First-principles data

| Crystal | Case | Functional | Remark | Result |
|---|---|---|---|---|
| a free-standing (111) film of 10 cation layers cut from polar orthorhombic (Pca21) Hf0.5Zr0.5O2 | polar axis c, Hf and Zr in alternate planes, with 4 H2O taken up on each face and 1 × (H⁺ taken off on the positive face and H⁺ added on the negative face) per 45 Å² cell | r2SCAN+rVV10 | not checked against measurements | average bond length of 3-fold coordinated O at the negative polar surface 2.12 Å; ⟨q_Bader⟩ of O bound to 3 cations at the P− face -1.32 e; average bond length of 4-fold coordinated O at the negative polar surface 2.17 Å; ⟨q_Bader⟩ of O bound to 4 cations at the P− face -1.34 e; average cation–OH bond length for 1-fold coordinated OH on the negative polar surface 2.19 Å; mean Bader charge on OH bonded to 1 cation at the negative polar face -0.69 e |
| free-standing 6-cation-layer film of hexagonal P-3m1 La2O3 with (01-11) faces | 3 exchanges of one O for 2 F on each face per 55 Å² cell, 2×1 supercell, hkl referred to 3.9 × 3.9 × 6.1 Å | r2SCAN+rVV10 | not checked against measurements | mean d(M–O_3c) at the surface 2.30 Å; mean Bader charge of 3-coordinate oxygen at the surface -1.34 e; mean d(M–O_4c) at the surface 2.38 Å; mean Bader charge of 4-coordinate oxygen at the surface -1.35 e |